Computed values

| Compound | Symmetry | Theory | Remark | Direct absorption onset at α = 1 μm⁻¹ [eV] | Theoretical blueshift of the absorption onset from the bandgap [eV] | Direct absorption onset at α = 10 μm⁻¹ [eV] | α_dir(589 nm) [per μm] | Ideal solar cell efficiency for a 0.5 μm thick absorber with direct absorption only [%] |
|---|---|---|---|---|---|---|---|---|
| monoclinic Rb3Tl2I5 | #12 | r2SCAN shifted to the HSE06 gap + SOC | - | 3.36 | 0.02 | 3.74 | 0.00 | 1.9 |
| tetragonal AgBiF4 | #109 | r2SCAN shifted to the HSE06 gap + SOC | - | 4.28 | 0.18 | 4.56 | 0.00 | 0.0 |
| trigonal RbCeMgCl6 | #163 | r2SCAN+U shifted to the HSE06 gap | - | 6.29 | 1.44 | 7.90 | 0.00 | 0.0 |
| monoclinic HoCrBr6 | #5 | r2SCAN+U+rVV10 shifted to the HSE06 gap | 4f levels left out | 3.28 | 0.26 | 3.41 | 0.00 | 2.2 |